First-principles data

Calculations on a (010) slab of MgPdF4 (~13 Å slab cut parallel to {110} of the tetragonal parent structure, with Br occupying the outermost F sites) with SG4 yield a workfunction of 6.5 eV.
Calculations on a (10-11)-oriented AlB2-type YB2 surface (film 6.8 angstroms in thickness) with HSE12 (remark: doubtful) yield a workfunction of 3.4 eV.